DFT results

[PBE] CaLaAg4Ge4 [#12]: mean distance from the Ag site to its 4 nearest neighbours = 2.672 Å